Computed values

We ran DFT-PBEsol on the (100) facet of Cu₃In [I4/mmm, No. 139] (5.7 Å thick) and found that its surface energy σ is 1.38 J/m^2.

When Mo substituting for Cd in wurtzite CdSe [P63mc] (1 in 18) is calculated with DFT-PBEsol (remark: doubtful: the moment doesn't fit the electron count, so bands are partly filled on this k-mesh), the total magnetization of the cell is 1 Bohr magnetons and the maximum atom-resolved spin moment is 0.565 Bohr magnetons.